crystal  symmetry  case  functional  remark  E$_{surf}$ [J m⁻²]
CaPd4Bi2  P42/mnm  (100) surface, 12.0 Å film  WC  doubtful: it includes the strain energy of another functional's geometry  0.89